Calculations on MgZrN2 (I41/amd) with r2SCAN, harmonic yield a lowest optical phonon at Γ (negative if imaginary) by r2SCAN of 175 cm⁻¹, a highest phonon at Γ without the LO shift by r2SCAN of 557 cm⁻¹, a lowest phonon among the waves that double the cell (negative if imaginary) by r2SCAN of 104 cm⁻¹, a most imaginary phonon (negative, or 0 if there is none) by r2SCAN of 0 cm⁻¹, a top of the phonon spectrum by r2SCAN of 731 cm⁻¹ and a mean phonon frequency by r2SCAN of 366 cm⁻¹. With r2SCAN, harmonic, we obtain for BaTiN2 (P4/nmm) a lowest optical phonon at Γ (negative if imaginary) by r2SCAN of 81 cm⁻¹, a highest phonon at Γ without the LO shift by r2SCAN of 798 cm⁻¹, a lowest phonon among the waves that double the cell (negative if imaginary) by r2SCAN of 45 cm⁻¹, a most imaginary phonon (negative, or 0 if there is none) by r2SCAN of 0 cm⁻¹, a top of the phonon spectrum by r2SCAN of 820 cm⁻¹ and a mean phonon frequency by r2SCAN of 326 cm⁻¹. With r2SCAN, harmonic, we obtain for Ni7Ge4 (Imm2) a lowest optical phonon at Γ (negative if imaginary) by r2SCAN of 72 cm⁻¹, a highest phonon at Γ without the LO shift by r2SCAN of 332 cm⁻¹, a lowest phonon among the waves that double the cell (negative if imaginary) by r2SCAN of 22 cm⁻¹, a most imaginary phonon (negative, or 0 if there is none) by r2SCAN of 0 cm⁻¹, a top of the phonon spectrum by r2SCAN of 339 cm⁻¹ and a mean phonon frequency by r2SCAN of 176 cm⁻¹. Calculations on BiNi7S16 (R-3) with r2SCAN, harmonic yield a lowest optical phonon at Γ (negative if imaginary) by r2SCAN of 69 cm⁻¹, a highest phonon at Γ without the LO shift by r2SCAN of 467 cm⁻¹, a lowest phonon among the waves that double the cell (negative if imaginary) by r2SCAN of 58 cm⁻¹, a most imaginary phonon (negative, or 0 if there is none) by r2SCAN of 0 cm⁻¹, a top of the phonon spectrum by r2SCAN of 467 cm⁻¹ and a mean phonon frequency by r2SCAN of 224 cm⁻¹. With r2SCAN, harmonic, we obtain for Y2In (P63/mmc) a lowest optical phonon at Γ (negative if imaginary) by r2SCAN of 58 cm⁻¹, a highest phonon at Γ without the LO shift by r2SCAN of 168 cm⁻¹, a lowest phonon among the waves that double the cell (negative if imaginary) by r2SCAN of -88 cm⁻¹, a most imaginary phonon (negative, or 0 if there is none) by r2SCAN of -88 cm⁻¹ and a top of the phonon spectrum by r2SCAN of 177 cm⁻¹. With r2SCAN, harmonic, we obtain for Ni2Sn (P63/mmc) a lowest optical phonon at Γ (negative if imaginary) by r2SCAN of 53 cm⁻¹, a highest phonon at Γ without the LO shift by r2SCAN of 259 cm⁻¹, a lowest phonon among the waves that double the cell (negative if imaginary) by r2SCAN of 35 cm⁻¹, a most imaginary phonon (negative, or 0 if there is none) by r2SCAN of 0 cm⁻¹, a top of the phonon spectrum by r2SCAN of 273 cm⁻¹ and a mean phonon frequency by r2SCAN of 151 cm⁻¹. Calculations on TiV2N (P4/nmm) with r2SCAN, harmonic yield a lowest optical phonon at Γ (negative if imaginary) by r2SCAN of 117 cm⁻¹, a highest phonon at Γ without the LO shift by r2SCAN of 596 cm⁻¹, a lowest phonon among the waves that double the cell (negative if imaginary) by r2SCAN of 46 cm⁻¹, a most imaginary phonon (negative, or 0 if there is none) by r2SCAN of 0 cm⁻¹, a top of the phonon spectrum by r2SCAN of 608 cm⁻¹ and a mean phonon frequency by r2SCAN of 315 cm⁻¹. With r2SCAN, harmonic, we obtain for SnSiO3 (P2/c) a lowest optical phonon at Γ (negative if imaginary) by r2SCAN of 34 cm⁻¹, a highest phonon at Γ without the LO shift by r2SCAN of 1149 cm⁻¹, a lowest phonon among the waves that double the cell (negative if imaginary) by r2SCAN of 25 cm⁻¹, a most imaginary phonon (negative, or 0 if there is none) by r2SCAN of 0 cm⁻¹, a top of the phonon spectrum by r2SCAN of 1162 cm⁻¹ and a mean phonon frequency by r2SCAN of 430 cm⁻¹. With r2SCAN, harmonic, we obtain for Sc2TiPt3 (P4/mmm) a lowest optical phonon at Γ (negative if imaginary) by r2SCAN of 45 cm⁻¹, a highest phonon at Γ without the LO shift by r2SCAN of 259 cm⁻¹, a lowest phonon among the waves that double the cell (negative if imaginary) by r2SCAN of -57 cm⁻¹, a most imaginary phonon (negative, or 0 if there is none) by r2SCAN of -57 cm⁻¹ and a top of the phonon spectrum by r2SCAN of 308 cm⁻¹. With r2SCAN, harmonic, we obtain for Rh3Sn2 (P-3m1) a lowest optical phonon at Γ (negative if imaginary) by r2SCAN of 98 cm⁻¹, a highest phonon at Γ without the LO shift by r2SCAN of 227 cm⁻¹, a lowest phonon among the waves that double the cell (negative if imaginary) by r2SCAN of 39 cm⁻¹, a most imaginary phonon (negative, or 0 if there is none) by r2SCAN of 0 cm⁻¹, a top of the phonon spectrum by r2SCAN of 236 cm⁻¹ and a mean phonon frequency by r2SCAN of 153 cm⁻¹. Calculations on FePd2Au (P4/mmm) with r2SCAN, harmonic yield a lowest optical phonon at Γ (negative if imaginary) by r2SCAN of 88 cm⁻¹, a highest phonon at Γ without the LO shift by r2SCAN of 233 cm⁻¹, a lowest phonon among the waves that double the cell (negative if imaginary) by r2SCAN of 51 cm⁻¹, a most imaginary phonon (negative, or 0 if there is none) by r2SCAN of 0 cm⁻¹, a top of the phonon spectrum by r2SCAN of 256 cm⁻¹ and a mean phonon frequency by r2SCAN of 137 cm⁻¹. Calculations on Sc3GaO (Pm-3m) with r2SCAN, harmonic yield a lowest optical phonon at Γ (negative if imaginary) by r2SCAN of 147 cm⁻¹, a highest phonon at Γ without the LO shift by r2SCAN of 518 cm⁻¹, a lowest phonon among the waves that double the cell (negative if imaginary) by r2SCAN of 43 cm⁻¹, a most imaginary phonon (negative, or 0 if there is none) by r2SCAN of 0 cm⁻¹, a top of the phonon spectrum by r2SCAN of 518 cm⁻¹ and a mean phonon frequency by r2SCAN of 241 cm⁻¹. With r2SCAN, harmonic, we obtain for K3As2Te4 (P21/c) a lowest optical phonon at Γ (negative if imaginary) by r2SCAN of 19 cm⁻¹, a highest phonon at Γ without the LO shift by r2SCAN of 250 cm⁻¹, a lowest phonon among the waves that double the cell (negative if imaginary) by r2SCAN of 13 cm⁻¹, a most imaginary phonon (negative, or 0 if there is none) by r2SCAN of 0 cm⁻¹, a top of the phonon spectrum by r2SCAN of 250 cm⁻¹ and a mean phonon frequency by r2SCAN of 99 cm⁻¹. With r2SCAN+rVV10, harmonic, we obtain for TiTe4 (P4/mcc) a lowest optical phonon at Γ (negative if imaginary) by r2SCAN of 62 cm⁻¹, a highest phonon at Γ without the LO shift by r2SCAN of 251 cm⁻¹, a lowest phonon among the waves that double the cell (negative if imaginary) by r2SCAN of 25 cm⁻¹, a most imaginary phonon (negative, or 0 if there is none) by r2SCAN of 0 cm⁻¹, a top of the phonon spectrum by r2SCAN of 259 cm⁻¹ and a mean phonon frequency by r2SCAN of 123 cm⁻¹. Calculations on TaW7 (P4/mmm) with r2SCAN, harmonic yield a lowest optical phonon at Γ (negative if imaginary) by r2SCAN of 131 cm⁻¹, a highest phonon at Γ without the LO shift by r2SCAN of 222 cm⁻¹, a lowest phonon among the waves that double the cell (negative if imaginary) by r2SCAN of 70 cm⁻¹, a most imaginary phonon (negative, or 0 if there is none) by r2SCAN of 0 cm⁻¹, a top of the phonon spectrum by r2SCAN of 224 cm⁻¹ and a mean phonon frequency by r2SCAN of 165 cm⁻¹. With r2SCAN+rVV10, harmonic, we obtain for TiS (titanium monosulphide) (P4/nmm) (remark: relaxed again to a c axis 6% shorter than its try's) a lowest optical phonon at Γ (negative if imaginary) by r2SCAN of 51 cm⁻¹, a highest phonon at Γ without the LO shift by r2SCAN of 337 cm⁻¹, a lowest phonon among the waves that double the cell (negative if imaginary) by r2SCAN of -9 cm⁻¹ and a top of the phonon spectrum by r2SCAN of 379 cm⁻¹. Calculations on Zr2V2C3 (C2/m) with r2SCAN, harmonic yield a lowest optical phonon at Γ (negative if imaginary) by r2SCAN of 182 cm⁻¹, a highest phonon at Γ without the LO shift by r2SCAN of 693 cm⁻¹, a lowest phonon among the waves that double the cell (negative if imaginary) by r2SCAN of 97 cm⁻¹, a most imaginary phonon (negative, or 0 if there is none) by r2SCAN of 0 cm⁻¹, a top of the phonon spectrum by r2SCAN of 697 cm⁻¹ and a mean phonon frequency by r2SCAN of 394 cm⁻¹. Calculations on Sr2PtTiO6 (I4/m) with r2SCAN, harmonic yield a lowest optical phonon at Γ (negative if imaginary) by r2SCAN of -29 cm⁻¹, a highest phonon at Γ without the LO shift by r2SCAN of 806 cm⁻¹, a lowest phonon among the waves that double the cell (negative if imaginary) by r2SCAN of -26 cm⁻¹, a most imaginary phonon (negative, or 0 if there is none) by r2SCAN of -29 cm⁻¹ and a top of the phonon spectrum by r2SCAN of 831 cm⁻¹. With r2SCAN, harmonic, we obtain for yttrium hafnate pyrochlore a lowest optical phonon at Γ (negative if imaginary) by r2SCAN of 48 cm⁻¹, a highest phonon at Γ without the LO shift by r2SCAN of 800 cm⁻¹, a lowest phonon among the waves that double the cell (negative if imaginary) by r2SCAN of 50 cm⁻¹, a most imaginary phonon (negative, or 0 if there is none) by r2SCAN of 0 cm⁻¹, a top of the phonon spectrum by r2SCAN of 806 cm⁻¹ and a mean phonon frequency by r2SCAN of 324 cm⁻¹. Calculations on HfCo3B2 (P6/mmm) with r2SCAN, harmonic yield a lowest optical phonon at Γ (negative if imaginary) by r2SCAN of 132 cm⁻¹, a highest phonon at Γ without the LO shift by r2SCAN of 668 cm⁻¹, a lowest phonon among the waves that double the cell (negative if imaginary) by r2SCAN of -128 cm⁻¹, a most imaginary phonon (negative, or 0 if there is none) by r2SCAN of -128 cm⁻¹ and a top of the phonon spectrum by r2SCAN of 745 cm⁻¹. Calculations on Ca2RuSi2 (C2/m) with r2SCAN, harmonic yield a lowest optical phonon at Γ (negative if imaginary) by r2SCAN of 113 cm⁻¹, a highest phonon at Γ without the LO shift by r2SCAN of 362 cm⁻¹, a lowest phonon among the waves that double the cell (negative if imaginary) by r2SCAN of 53 cm⁻¹, a most imaginary phonon (negative, or 0 if there is none) by r2SCAN of 0 cm⁻¹, a top of the phonon spectrum by r2SCAN of 383 cm⁻¹ and a mean phonon frequency by r2SCAN of 211 cm⁻¹. Calculations on NaHgAsO4 (Cmcm) with r2SCAN, harmonic yield a lowest optical phonon at Γ (negative if imaginary) by r2SCAN of 32 cm⁻¹, a highest phonon at Γ without the LO shift by r2SCAN of 852 cm⁻¹, a lowest phonon among the waves that double the cell (negative if imaginary) by r2SCAN of 28 cm⁻¹, a most imaginary phonon (negative, or 0 if there is none) by r2SCAN of 0 cm⁻¹, a top of the phonon spectrum by r2SCAN of 885 cm⁻¹ and a mean phonon frequency by r2SCAN of 332 cm⁻¹. Calculations on NiAs-type TiSb (P63/mmc) with r2SCAN, harmonic yield a lowest optical phonon at Γ (negative if imaginary) by r2SCAN of 140 cm⁻¹, a highest phonon at Γ without the LO shift by r2SCAN of 243 cm⁻¹, a lowest phonon among the waves that double the cell (negative if imaginary) by r2SCAN of 50 cm⁻¹, a most imaginary phonon (negative, or 0 if there is none) by r2SCAN of 0 cm⁻¹, a top of the phonon spectrum by r2SCAN of 248 cm⁻¹ and a mean phonon frequency by r2SCAN of 165 cm⁻¹. With r2SCAN, harmonic, we obtain for Lu2UO6 (Immm) a lowest optical phonon at Γ (negative if imaginary) by r2SCAN of 102 cm⁻¹, a highest phonon at Γ without the LO shift by r2SCAN of 657 cm⁻¹, a lowest phonon among the waves that double the cell (negative if imaginary) by r2SCAN of 70 cm⁻¹, a most imaginary phonon (negative, or 0 if there is none) by r2SCAN of 0 cm⁻¹, a top of the phonon spectrum by r2SCAN of 676 cm⁻¹ and a mean phonon frequency by r2SCAN of 328 cm⁻¹. Calculations on Be32OSe31 (P-43m) (element: O) with r2SCAN, harmonic yield a lowest optical phonon at Γ (negative if imaginary) by r2SCAN of 103 cm⁻¹, a highest phonon at Γ without the LO shift by r2SCAN of 621 cm⁻¹, a lowest phonon among the waves that double the cell (negative if imaginary) by r2SCAN of 64 cm⁻¹, a most imaginary phonon (negative, or 0 if there is none) by r2SCAN of 0 cm⁻¹, a top of the phonon spectrum by r2SCAN of 621 cm⁻¹ and a mean phonon frequency by r2SCAN of 329 cm⁻¹. Calculations on CoGa6Ge2 (P-62m) with r2SCAN, harmonic yield a lowest optical phonon at Γ (negative if imaginary) by r2SCAN of 16 cm⁻¹, a highest phonon at Γ without the LO shift by r2SCAN of 239 cm⁻¹, a lowest phonon among the waves that double the cell (negative if imaginary) by r2SCAN of -14 cm⁻¹, a most imaginary phonon (negative, or 0 if there is none) by r2SCAN of -14 cm⁻¹ and a top of the phonon spectrum by r2SCAN of 248 cm⁻¹. Calculations on Ba4YCuW2O12 (R-3m) (element: Cu) with r2SCAN, harmonic yield a lowest optical phonon at Γ (negative if imaginary) by r2SCAN of -51 cm⁻¹, a highest phonon at Γ without the LO shift by r2SCAN of 821 cm⁻¹, a lowest phonon among the waves that double the cell (negative if imaginary) by r2SCAN of -46 cm⁻¹, a most imaginary phonon (negative, or 0 if there is none) by r2SCAN of -51 cm⁻¹ and a top of the phonon spectrum by r2SCAN of 821 cm⁻¹. With r2SCAN+rVV10, harmonic, we obtain for AgSbTe (C2/m) a lowest optical phonon at Γ (negative if imaginary) by r2SCAN of 35 cm⁻¹, a highest phonon at Γ without the LO shift by r2SCAN of 179 cm⁻¹, a lowest phonon among the waves that double the cell (negative if imaginary) by r2SCAN of 17 cm⁻¹, a most imaginary phonon (negative, or 0 if there is none) by r2SCAN of 0 cm⁻¹, a top of the phonon spectrum by r2SCAN of 181 cm⁻¹ and a mean phonon frequency by r2SCAN of 93 cm⁻¹. Calculations on Sr3Ga2O6 (I4/mmm) with r2SCAN, harmonic yield a lowest optical phonon at Γ (negative if imaginary) by r2SCAN of 86 cm⁻¹, a highest phonon at Γ without the LO shift by r2SCAN of 651 cm⁻¹, a lowest phonon among the waves that double the cell (negative if imaginary) by r2SCAN of 52 cm⁻¹, a most imaginary phonon (negative, or 0 if there is none) by r2SCAN of 0 cm⁻¹, a top of the phonon spectrum by r2SCAN of 696 cm⁻¹ and a mean phonon frequency by r2SCAN of 290 cm⁻¹. With r2SCAN, harmonic, we obtain for Ca3BN3 (P4/mmm) a lowest optical phonon at Γ (negative if imaginary) by r2SCAN of 109 cm⁻¹, a highest phonon at Γ without the LO shift by r2SCAN of 1723 cm⁻¹, a lowest phonon among the waves that double the cell (negative if imaginary) by r2SCAN of 25 cm⁻¹, a most imaginary phonon (negative, or 0 if there is none) by r2SCAN of 0 cm⁻¹, a top of the phonon spectrum by r2SCAN of 1774 cm⁻¹ and a mean phonon frequency by r2SCAN of 400 cm⁻¹. Calculations on Zr2Au (I4/mmm) with r2SCAN, harmonic yield a lowest optical phonon at Γ (negative if imaginary) by r2SCAN of 86 cm⁻¹, a highest phonon at Γ without the LO shift by r2SCAN of 215 cm⁻¹, a lowest phonon among the waves that double the cell (negative if imaginary) by r2SCAN of -21 cm⁻¹, a most imaginary phonon (negative, or 0 if there is none) by r2SCAN of -21 cm⁻¹ and a top of the phonon spectrum by r2SCAN of 218 cm⁻¹. Calculations on Ag2GeSe2S (Cmc21) (element: Ag) with r2SCAN+rVV10, harmonic yield a lowest optical phonon at Γ (negative if imaginary) by r2SCAN of 21 cm⁻¹, a highest phonon at Γ without the LO shift by r2SCAN of 340 cm⁻¹, a lowest phonon among the waves that double the cell (negative if imaginary) by r2SCAN of -12 cm⁻¹, a most imaginary phonon (negative, or 0 if there is none) by r2SCAN of -12 cm⁻¹ and a top of the phonon spectrum by r2SCAN of 358 cm⁻¹.